Calculated properties

- GeCrTe₃, two-dimensional (2D) nanosheet: revTPSS maximum site-projected spin moment 3.062 μB
- AuAg (space group #166): PBE lattice constant a 2.950 Å, length of lattice vector c 14.31 Å, mass per unit volume 14.08 g/cm3, mean NN distance 2.930 Å, minimum distance between any two atoms 2.930 Å
- SiC (space group #166), (112̄0) surface, 10.8 Å thick film: r2SCAN work function 4.9 eV; vs lab value: SiC (4H, P63mc): work function 4.5 eV
- SnTi₂O₆ (space group #5), Liᵢ⁰ defect, 36 atoms/cell: PBEsol largest host-atom relaxation distance 0.524 Å
- GaAl₂P₂As (space group #44), (010) surface, 5.9 Å thick film: PET-MAD-S 1.6 (machine-learned potential) surface energy γ 1.1 J m-2
- LuSbO₃ (space group #148): MACE-MPA-0+D3(BJ) (machine-learned potential) ΔEf -2.7 eV per atom
- Th₂Ga (space group #140), (100) surface, 11.2 Å thick film: r²SCAN+D4 (remark: doubtful) near-Fermi-level density of states (DOS, window half-width ≈ 0.2 eV) 1.144 states/eV per atom
- TiGeSb (space group #129): PBE (remark: doubtful: it includes the strain energy of another functional's geometry) ΔEf -0.4 eV per atom
- IrCu (space group #166), Bᵢ⁰ defect, 32 atoms/cell: r2SCAN near-Fermi-level density of states (DOS, window half-width ≈ 0.4 eV) 0.840 states/eV per atom
- MgLa2TiO6 (space group R-3), (11-20) surface, 11.1 Å film: PBEsol ionisation energy 6.1 eV
- cubic SrF₂, (111) surface, 6.6 Å thick film: PBEsol calculated Eg (direct) 6.491 eV
- CuS₂ (space group #205), Sᵢ⁰ defect, 24-site supercell, μ_S at the S-rich limit: PBEsol ΔEf 2.7 eV
- Sn₂Ge₂Se₂STe (space group #6): LDA (remark: doubtful: it includes the strain energy of another functional's geometry) alloy formation enthalpy from the Pm parent compounds Sn₂Ge₂Se₃Te and Sn₂Ge₂S₃Te 4.906 meV atom⁻¹
- molybdomenite (PbSeO₃), two-dimensional (2D) nanosheet, 2 layers thick: LDA ionisation energy 5.9 eV
- YSc₃B₈ (space group #191): LDA near-Fermi-level density of states (DOS, window half-width ≈ 0.4 eV) 0.312 states/eV per atom
- AgCuNiSn (space group #216), (110) surface, 6.5 Å thick film: PBEsol (remark: doubtful) near-Fermi-level density of states (DOS, window half-width ≈ 0.2 eV) 0.427 states/eV per atom